Zn7S3Te4 [Imm2], neutral S vacancy (site 1 of 2), 28-atom cell by HSE06 → mean outward displacement of first-shell atoms from the defect site -0.090 Å, maximum change in position of a host atom 0.787 Å
Ni₃AgCu₄ [Pmm2] by r2SCAN → D(E) averaged from about 0.4 eV below to about 0.4 eV above EF 0.793 states/eV per atom, spin polarization ratio near the Fermi energy -45.22 %, highest spin moment of any atom 0.527 Bohr magnetons
Sc2GeTe [R-3m], Sb substituting for Te, 1 in 7 by HSE06 → D(E) averaged from about 0.4 eV below to about 0.4 eV above EF 0.170 states/eV per atom
Mg₄Hg₆Te₅S₃Se₂ [C2] by r2SCAN → volume per atom 30.1 Å^3/atom
Ta₂Se₃(010) surface [P2₁/m], 6.7 Å slab by r2SCAN → surface energy per unit area 0.82 J m-2
TaW2Mo [Fm-3m], (110) surface, 9.0 Å film by SOGGA (remark: doubtful: it includes the strain energy of another functional's geometry) → surface energy per unit area 3.48 J m-2
B2 FeSi(110) surface, 13.5 Å slab by PBEsol → D(E) averaged from about 0.2 eV below to about 0.2 eV above EF 0.397 states/eV per atom
In₃Al₃N₅P [Cm], neutral v_N defect (site 1 of 5), pure-element reservoirs, 36-atom supercell by r2SCAN → energy of formation 2.80 eV
Hf₅Zn₂Al [Fmmm] by HSE06 → calculated electronic band gap 0.00 eV
Au₂BrI [P4₂cm] by optB88-vdW → second-order elastic constant C13 14.19 GPa, second-order elastic constant C33 26.82 GPa, second-order elastic constant C44 4.94 GPa, ν_VRH 0.359
CaIn₂Te₄ [Cccm], Br_Te defect (site 2 of 2), 1 of 16 replaced by HSE06 (remark: doubtful: it includes the strain energy of another functional's geometry) → substitution energy E_sub -0.04 eV
Ti₃Te(111) surface [Pm3̄m], 9.4 Å slab by HSE06 → calculated electronic band gap 0.00 eV
Pt₂SSe₃, ultrathin sheet by PBEsol → electron affinity (EA) 4.40 eV
Sc3Ru2NiSn3, (10-10) film, about 13 Å thick (on the ordered crystal's own axes) by HSE06 → electron work function 3.98 eV
Ag₂HgGeSe₄ [I4̄2m] by r2SCAN → lattice constant a 5.924 Å, c-axis lattice parameter 12.13 Å, density ρ 6.280 g/cm^3, average nearest-neighbour interatomic distance 2.490 Å, minimum interatomic distance 2.389 Å
hexagonal Mg₃BN₃, Rh_Mg defect (3-fold site), 1 of 24 replaced by AM05 (remark: doubtful: the moment doesn't fit the electron count, so bands are partly filled on this k-mesh) → net spin magnetisation per cell 0.875 Bohr magnetons, highest spin moment of any atom 0.505 Bohr magnetons
Hf₆GeAs₂ [P31m], Zr_Hf defect (12-fold site), 1 of 18 replaced by PBEsol → D(E) averaged from about 0.4 eV below to about 0.4 eV above EF 0.462 states/eV per atom
cinnabar-type HgTe, Mn_Hg defect, 1 of 12 replaced by PBEsol → net spin magnetisation per cell 5 Bohr magnetons, highest spin moment of any atom 4.207 Bohr magnetons
Cs₆Li₉S₂Br₁₃ [Cm], two dopants in close proximity by LDA (remark: doubtful: it includes the strain energy of another functional's geometry) → pair binding energy (negative = bound) -2.636 eV
Zr₅Ga₃ [P6₃/mcm], Al_Ga defect, 16.7% Al substitution by rMGGAC → D(E) averaged from about 0.4 eV below to about 0.4 eV above EF 0.773 states/eV per atom
Y₆NiBr₁₀ [P1̄] by HISS → calculated direct gap Eg,dir 1.231 eV
PuMn₂Si₂(100) surface [I4/mmm], 3.8 Å slab by LDA → D(E) averaged from about 0.2 eV below to about 0.2 eV above EF 1.168 states/eV per atom, spin polarization ratio near the Fermi energy 54.37 %
Cs₂InCrI₂Cl₄ [I4/mmm] by HSE06 → density ρ 3.794 g/cm^3, average nearest-neighbour interatomic distance 2.827 Å, lattice constant a 7.755 Å, c-axis lattice parameter 12.06 Å, mean nearest-neighbor distance dNN(Cl) 2.365 Å, mean nearest-neighbor distance dNN(I) 2.778 Å
Y₄AuAl₃ [P4/mmm] by TM → D(E) averaged from about 0.2 eV below to about 0.2 eV above EF 0.669 states/eV per atom